Computed values

crystal, symmetry, case, theory, remark, formation energy [eV]
trigonal ZrAgKF6, "P312, #149", "neutral interstitial He atom (He_i), supercell size: 27 atoms, reference: pure elements", r2SCAN meta-GGA, -, 0.05
orthorhombic MnLiPO4, "Cmcm, #63", "neutral O-site vacancy (V_O) (3-fold site), supercell size: 28 atoms, reference: pure elements", mBEEF, not the ground state; doubtful: it includes the strain energy of another functional's geometry, 5.05
tetragonal Ga2CdO4, "P-42m, #111", "neutral Cd-site vacancy (V_Cd), supercell size: 28 atoms, reference: pure elements", vdW-DF-cx, doubtful: it includes the strain energy of another functional's geometry, 5.18
tetragonal NbScSi, "P4/nmm, #129", "neutral Nb-on-Sc antisite (Nb_Sc), supercell size: 24 atoms, reference: pure elements", DFT (PBEsol), -, 0.45